First-principles data

We ran r2SCAN on a (11-1) slab of IrHf7BaO16 (P1, triclinic) (remark: may be polar) and found that its surface energy is 1.1 J/m2.